First-principles data

1. SnSi3 [Pmn21], (100) surface, 6.0 Å film, hydrogen-capped: HSE06@PBE electron affinity 3.10 eV
2. (010) ordered GeS₀.₅Te₀.₅ surface [Cm, monoclinic], 8.0 Å slab: DFT-PBEsol electron affinity 4.11 eV
3. fluorite-type PtAl2 [Fm-3m], (110) surface, 12.5 Å film: DFT-PBE (remark: doubtful: it includes the strain energy of another functional's geometry) surface energy 1.33 J/m²
4. RhO2 [P42/mnm], (001) surface, 9.3 Å film: SevenNet-l3i5 (machine-learned potential) surface energy 1.58 J/m²
5. (110) ordered Si₁.₅Ge₀.₅C surface [C222₁, orthorhombic], 9.1 Å slab: DFT-PBE electron affinity 4.07 eV
6. K-Hg compound KHg₂ [Imma, orthorhombic]: BLYP density of states within about 0.2 eV of the Fermi level 0.519 states/eV per atom
7. Mn-Fe-Ni compound MnFeNi₆ [P4/mmm, tetragonal], lithium incorporated on the nickel sublattice (next to 4 Mn and 8 Ni), 8.33% Li doping, -2% biaxial strain in the (001) plane: DFT-PBEsol lattice constant a 3.429 Å, lattice constant c 7.166 Å, mean distance from the doped site to its 12 nearest neighbours 2.482 Å, change in volume per atom 0.099 %
8. (110) fct CoPt surface, 3.8 Å slab: DFT-PBE work function 4.99 eV
9. (101) tetragonal Zr₂Fe surface, 8.3 Å slab: DFT (LDA) work function 3.97 eV
10. Cd₂Hg₂SSe₃ [Pm, monoclinic]: DFT-r2SCAN (remark: doubtful: it includes the strain energy of another functional's geometry) formation energy -0.52 eV per atom
11. molybdenum germanide (Mo₅Ge₃) [I4/mcm, tetragonal], indium incorporated on the germanium sublattice (next to 2 Ge and 8 Mo), with 16.7% indium: revPBE density of states within about 0.4 eV of the Fermi level 0.637 states/eV per atom
12. rubidium lutetium selenide (RbLuSe₂) [R-3m, rhombohedral], (11-20)-oriented surface, 4.2 Å slab: HSE06@PBE calculated band gap 3.42 eV
13. (100) NbNO surface [I4₁md, tetragonal], 7.8 Å slab: DFT-PBE electron affinity 4.86 eV
14. WGeSi [I4mm, tetragonal], aluminum incorporated on the silicon sublattice, 1-in-9 replacement: DFT-PBEsol density of states within about 0.4 eV of the Fermi level 0.214 states/eV per atom
15. Pd [Fm-3m], Co substituting for Pd, 1 in 27: DFT-PBEsol substitution energy 0.17 eV
16. La-Co-Al compound LaCoAl₄ [Pmma, orthorhombic], (001)-oriented surface, 20.8 Å slab: DFT (LDA) (remark: doubtful: it includes the strain energy of another functional's geometry) surface energy 1.31 J/m²
17. cadmium zinc selenide (CdZn₂Se₃) [P3m1, trigonal], bismuth incorporated on the selenium sublattice (next to 3 Cd and 1 Zn), 1-in-12 replacement: DFT-PBE (remark: doubtful: the moment doesn't fit the electron count, so bands are partly filled on this k-mesh) net spin moment of the cell 0.632 μB, largest spin moment on one atom 0.374 μB
18. Hg2Zn4Se5Te [P3m1], Tl substituting for Hg (next to 4 Se), 25% Tl: DFT-HSE06 calculated gap between filled and empty levels 0.000 eV, net spin moment of the cell 0.998 μB, largest spin moment on one atom 0.208 μB
19. (010) GaAl₂AsSb₂ surface [Imm2, orthorhombic], 19.1 Å slab: DFT-r2SCAN calculated band gap 0.77 eV
20. rutile (titania), neutral oxygen vacancy, 24-site supercell: HSEsol (remark: doubtful) net spin moment of the cell 0.250 μB, largest spin moment on one atom 0.066 μB
21. Ag-Al compound Ag₂Al₅ [R-3m, rhombohedral], neutral nitrogen interstitial defect, 28-site supercell: DFT-PBEsol largest shift of a host atom 0.211 Å
22. ZnCdTe2 [P-4m2]: PBE0@PBE calculated widest gap near the Fermi level 2.658 eV, calculated gap between filled and empty levels 2.658 eV
23. ZrTiN2 [P2/m], Hf substituting for Zr (site 3 of 3), 25% Hf: DFT-PBEsol density of states within about 0.4 eV of the Fermi level 0.374 states/eV per atom
24. Ge₅C₃ [Pmm2, orthorhombic], phosphorus incorporated on the carbon sublattice (site 2 of 2), with 8.33% phosphorus: GFN1-xTB (tight binding) density of states within about 0.4 eV of the Fermi level 0.095 states/eV per atom